Simulation summary

PBEsol on HSE06 bands + SOC gives Hf1 S4 Sn1 (space group P3m1) ((0001) in-plane biaxial strain of -0.75%) (remark: doubtful) a hole mobility at 300 K (normal to the strained plane) of 1.303 cm²/(V s).